Simulation summary

r2SCAN meta-GGA predicts that heavily Bi-doped Si3Ge (P-4m2) with 1.56% substitution on the Ge sublattice (1.9×10²⁰ cm⁻³) (ordered-alloy model without spin-orbit coupling, periodic arrangement of neutral dopant atoms, undoped bulk r2SCAN cell dimensions) (remark: the same calculation in HSE06 missed its lab check; the sampled k-points may miss some valleys) has a Fermi level above the valence band edge of 0.730 eV, an optical effective mass of the electrons of 0.453 m_e and a unscreened plasma energy of 0.757 eV.
r2SCAN meta-GGA gives α-Ga2O3 (R-3c) doped with Zr on 3.12% of the Ga sites (1.3×10²¹ cm⁻³) (neutral dopants arranged periodically, fixed undoped r2SCAN cell, without spin-orbit interaction) (remark: the same calculation in HSE06 missed its lab check) a Fermi level above the valence band edge of 4.870 eV, an optical effective mass of the electrons of 0.459 m_e and a unscreened plasma energy of 1.97 eV.
TASK on r2SCAN geometries gives the P63mc phase of InN incorporating 2.0×10²¹ Te atoms per cm³ in place of 6.25% of its N atoms (neutral dopants arranged periodically, fixed undoped r2SCAN cell, without spin-orbit interaction) (remark: the same calculation in HSE06 missed its lab check) a Fermi level above the valence band edge of 2.229 eV, a rise of the absorption edge of 1.917 eV, an optical effective mass of the electrons of 0.544 m_e and a unscreened plasma energy of 2.25 eV.
TASK on r2SCAN geometries gives rhombohedral (R3m) InGaZnO4 in which 6.25% of the Ga is replaced by W ([W] = 7.7×10²⁰ cm⁻³) (Ga and Zn each in their own layers, supercell of neutral dopants, lattice constants from undoped r2SCAN, 3m dopant site, SOC not included) (remark: the same calculation in HSE06 missed its lab check; another form is close in energy, and other methods may prefer it) a Fermi level above the valence band edge of 3.586 eV, a rise of the absorption edge of 0.914 eV, an optical effective mass of the electrons of 0.408 m_e and a unscreened plasma energy of 1.61 eV.
r2SCAN meta-GGA gives BAs (F-43m) at a substitutional S doping level of 5.7×10²⁰ cm⁻³ (As-site dopant fraction x = 1.56%) (neutral dopants arranged periodically, fixed undoped r2SCAN cell, without spin-orbit interaction) (remark: the same calculation in HSE06 missed its lab check) a Fermi level above the valence band edge of 1.516 eV, an optical effective mass of the electrons of 0.349 m_e and a unscreened plasma energy of 1.50 eV.
LAK on r2SCAN geometries predicts that AlAs (F-43m) at a substitutional Te doping level of 6.8×10²⁰ cm⁻³ (As-site dopant fraction x = 3.12%) (neutral dopants arranged periodically, fixed undoped r2SCAN cell, without spin-orbit interaction) (remark: the same calculation in HSE06 missed its lab check) has a Fermi level above the valence band edge of 2.453 eV, an optical effective mass of the electrons of 0.432 m_e and a unscreened plasma energy of 1.48 eV.
TASK on r2SCAN geometries gives InN (space group P6_3mc) doped with 8.9×10²⁰ cm⁻³ of O replacing 2.78% of the N atoms (neutral dopants arranged periodically, fixed undoped r2SCAN cell, without spin-orbit interaction) (remark: the same calculation in HSE06 missed its lab check) a Fermi level above the valence band edge of 2.031 eV, a rise of the absorption edge of 1.609 eV, an optical effective mass of the electrons of 0.393 m_e and a unscreened plasma energy of 1.77 eV.
TASK on r2SCAN geometries gives AlAs (F-43m) with Se on 1.56% of the As sites (3.4×10²⁰ cm⁻³) (periodic array of neutral dopants, at the undoped r2SCAN lattice, no spin-orbit coupling) (remark: the same calculation in HSE06 missed its lab check) a Fermi level above the valence band edge of 2.651 eV, an optical effective mass of the electrons of 0.359 m_e and a unscreened plasma energy of 1.14 eV.
r2SCAN meta-GGA predicts that AlP (F-43m) with 6.25% of the P atoms replaced by Se (1.5×10²¹ cm⁻³) (neutral dopants arranged periodically, fixed undoped r2SCAN cell, without spin-orbit interaction) (remark: the same calculation in HSE06 missed its lab check) has a Fermi level above the valence band edge of 2.471 eV, an optical effective mass of the electrons of 0.448 m_e and a unscreened plasma energy of 2.16 eV.
HSE06 on r2SCAN geometries gives Zn2SnO4 (P4122) doped with 1.5×10^21 cm^-3 Mo on Zn sites (6.25% substitution) (ordered array of neutral impurities, 6 nearest-neighbor O, pure host's r2SCAN lattice, spin-orbit coupling neglected) (remark: this method missed its lab check) a Fermi level above the valence band edge of 4.554 eV, a rise of the absorption edge of 1.312 eV, an optical effective mass of the electrons of 0.458 m_e and a unscreened plasma energy of 2.16 eV.
TASK on r2SCAN geometries predicts that AlP (F-43m) at a substitutional Se doping level of 3.8×10²⁰ cm⁻³ (P-site dopant fraction x = 1.56%) (neutral dopants arranged periodically, fixed undoped r2SCAN cell, without spin-orbit interaction) (remark: the same calculation in HSE06 missed its lab check) has a Fermi level above the valence band edge of 2.702 eV, an optical effective mass of the electrons of 0.369 m_e and a unscreened plasma energy of 1.19 eV.
r2SCAN meta-GGA gives heavily Te-doped Si3Ge (P-4m2) with 3.12% substitution on the Ge sublattice (3.8×10²⁰ cm⁻³) (ordered-alloy model without spin-orbit coupling, periodic arrangement of neutral dopant atoms, undoped bulk r2SCAN cell dimensions) (remark: the same calculation in HSE06 missed its lab check; the sampled k-points may miss some valleys) a Fermi level above the valence band edge of 0.837 eV.
LAK on r2SCAN geometries predicts that MgZnO2 (Pmc21) with In on 3.12% of the Zn sites (6.6×10²⁰ cm⁻³) (ordered alloy, periodic array of neutral dopants, at the undoped r2SCAN lattice, no spin-orbit coupling) (remark: the same calculation in HSE06 missed its lab check) has a Fermi level above the valence band edge of 3.418 eV, a rise of the absorption edge of 0.570 eV, an optical effective mass of the electrons of 0.458 m_e and a unscreened plasma energy of 1.41 eV.
r2SCAN meta-GGA predicts that BP (F-43m) with S on 6.25% of the P sites (2.7×10²¹ cm⁻³) (periodic array of neutral dopants, at the undoped r2SCAN lattice, no spin-orbit coupling) (remark: the same calculation in HSE06 missed its lab check) has a Fermi level above the valence band edge of 1.869 eV, an optical effective mass of the electrons of 0.455 m_e and a unscreened plasma energy of 2.85 eV.
LAK on r2SCAN geometries predicts that anatase TiO2 (I41/amd) doped with Sb on 6.25% of the Ti sites (1.8×10²¹ cm⁻³) (neutral dopants arranged periodically, fixed undoped r2SCAN cell, without spin-orbit interaction) (remark: the same calculation in HSE06 missed its lab check; the Fermi level is uncertain) has a Fermi level above the valence band edge of 3.391 eV.
TASK on r2SCAN geometries predicts that Zn2SnO4 (P4122) doped with 1.5×10^21 cm^-3 Cl on O sites (3.12% substitution) (supercell with periodic neutral dopants, first shell 3 Zn and 1 Sn, lattice vectors of the undoped host (r2SCAN), local symmetry 1, scalar-relativistic (no SOC)) (remark: the same calculation in HSE06 missed its lab check) has a Fermi level above the valence band edge of 4.155 eV, a rise of the absorption edge of 1.261 eV, an optical effective mass of the electrons of 0.496 m_e and a unscreened plasma energy of 2.07 eV.